formula & space group & theory & result \\
\hline
LaYCu2O2Se2 & P4mm & r2SCAN & energy spacing of the two uppermost valence bands 0.00 eV \\
SrCaPd4Sn2 & P-6m2 & r2SCAN & unscreened plasma energy of the conduction electrons 5.72 eV; unscreened plasma energy (minimum over polarisation directions) 3.78 eV; lowest-energy plasmon 10.91 eV; −ε′/ε″ (633 nm) 0.51; solar-weighted absorptance of an optically thick sample 36 %; daylight transmittance of a 10 nm film 52 % \\
Sr2Ga2Sn3 & Cmcm & r2SCAN & Ga 4s orbital occupancy per atom 1.4; occupied Ga 4s band center relative to the Fermi level -5.67 eV; Ga 4p orbital occupancy per atom 2.0; occupied Ga 4p band center relative to the Fermi level -3.44 eV; Sn 5s orbital occupancy per atom 1.5; occupied Sn 5s band center relative to the Fermi level -7.27 eV \\
WMo4Al & C2/m & r2SCAN & volume 16 Å³/atom \\